Computed values

When tetragonal CaMnAgP (#129) is calculated with r2SCAN meta-GGA, the nearest neighbours (Mn–P) is 2.42 Å, the nearest neighbours (Ag–Ag) is 2.74 Å and the nearest neighbours (Ca–P) is 3.03 Å.
We ran r2SCAN meta-GGA on monoclinic Nb<sub>12</sub>O<sub>29</sub>(SeO<sub>4</sub>) (#5) and found that its nearest neighbours (Se–O) is 1.64 Å and its nearest neighbours (Nb–O) is 1.78 Å.
We ran r2SCAN meta-GGA on monoclinic RbNpMoO<sub>6</sub> (#12) and found that its nearest neighbours (Mo–O) is 1.89 Å, its nearest neighbours (Np–O) is 1.94 Å and its nearest neighbours (Rb–O) is 3.17 Å.
When monoclinic Y<sub>4</sub>NiGa (#11) is calculated with r2SCAN meta-GGA, the nearest neighbours (Y–Ni) is 2.64 Å and the nearest neighbours (Y–Ga) is 2.95 Å.
When monoclinic Na<sub>2</sub>TlNpBr<sub>8</sub> (#10) is calculated with r2SCAN+rVV10, the nearest neighbours (Np–Br) is 2.74 Å, the nearest neighbours (Tl–Br) is 2.83 Å and the nearest neighbours (Na–Br) is 2.87 Å.
When Bi3SbTe2 (C2/c) is calculated with r2SCAN+rVV10, the nearest neighbours (Bi–Sb) is 3.10 Å and the nearest neighbours (Bi–Te) is 3.15 Å.
We ran r2SCAN+rVV10 on monoclinic C<sub>12</sub>H<sub>16</sub>Br<sub>2</sub>MnN<sub>8</sub> (#15) and found that its nearest neighbours (N–H) is 1.01 Å, its nearest neighbours (C–H) is 1.08 Å, its nearest neighbours (C–N) is 1.33 Å, its nearest neighbours (Mn–N) is 2.22 Å and its nearest neighbours (H–Br) is 2.51 Å.
We ran r2SCAN meta-GGA on tetragonal Sc<sub>2</sub>MoNi<sub>9</sub> (#123) and found that its nearest neighbours (Mo–Ni) is 2.50 Å, its nearest neighbours (Ni–Ni) is 2.50 Å and its nearest neighbours (Sc–Ni) is 2.56 Å.